Computed values

## PdSnB2O6 (space group No. 2)
r²SCAN shifted to the HSE06 gap results
optical absorption edge at 1 μm⁻¹ (direct transitions only): 3.29 eV
calculated absorption threshold measured from the band-gap energy: 0.21 eV
optical absorption edge at 10 μm⁻¹ (direct transitions only): 5.01 eV
direct optical absorption coefficient α at λ = 589 nm: 0.00 per μm
ideal solar cell efficiency for a 0.5 μm thick absorber with direct absorption only: 2.0 %